Computed values

When Zn4Hg2Se3Te3 (space group P3m1) is calculated with r²SCAN, the lowest q = 0 optical phonon frequency ν_opt (minus sign if imaginary) is 18.59 cm^-1.

When Li2VNbO6 (space group R3) is calculated with PET-MAD-S 1.6 (machine-learned potential), the lowest q = 0 optical phonon frequency ν_opt (minus sign if imaginary) is 172.5 cm^-1.

We ran PET-MAD-S 1.6 (machine-learned potential) on AlGa2P2Sb (space group P3m1) and found that its lowest q = 0 optical phonon frequency ν_opt (minus sign if imaginary) is 56.43 cm^-1.

When MoSnTe4 (molybdenum tin telluride) (space group P3m1) is calculated with rev-vdW-DF2, the lowest q = 0 optical phonon frequency ν_opt (minus sign if imaginary) is 17.28 cm^-1.